Computed values

Q: What does HSE06 ΔSCF on r²SCAN+rVV10 geometries give for a surface Al atom (bonded to 3 O, and to N of the adsorbate; 0.3 Å above the adsorbate-free surface's top heavy atom) beside intact adsorbed MeNH2 on bare α-Al2O3(0001) (coverage 0.73 per nm²)?
A: The Al 2p3/2 binding energy shift relative to the substrate peak is -0.35 eV.

Q: What does PBEsol ΔSCF on r²SCAN+rVV10 geometries give for a surface Al atom (bonded to 3 N, and to O of the adsorbate; 1.8 Å below the adsorbate-free surface's top heavy atom; Al-N 1.88 to 1.89 Å, Al-adsorbate O 1.77 Å) beside intact adsorbed acetylacetone (enol) on AlN(0001), with three F for every four top Al atoms (coverage 1.00 per nm²) (remark: its lab check passed, but had no case like this; the slab has an unscreened polarization field; the slab's own field lowers the top's lines by roughly 0.55 eV against the substrate's; a bond of the surface opens)?
A: The Al 2p3/2 binding energy shift relative to the substrate peak is -0.01 eV.